First-principles data

CrSi (P213) by DFT-r2SCAN (remark: doubtful: it includes the strain energy of another functional's geometry) => ΔHf -0.10 eV/atom; vs expt.: formation enthalpy -15 kcal/mol (298 K)